Calculated properties

## LaCuO3 [P2_1/c]
DFT-r2SCAN results
me* (DOS): 12 m_0
300 K effective density of conduction-band states NC: 1e+21 per cm³
energy separation between the two lowest conduction bands: 0.00 eV
effective mass of a hole (m*h): 3.6 m_0
density of states effective mass of holes: 7.9 m_0
effective valence band density of states (300 K): 5.5e+20 per cm³